Simulation summary

gaseous Hf(tBu)Cl3⁺, doublet, cation of: (tert-butyl)trichlorohafnium by ωB97X-D3(BJ) -> largest Cl–Hf–Cl bond angle 112 °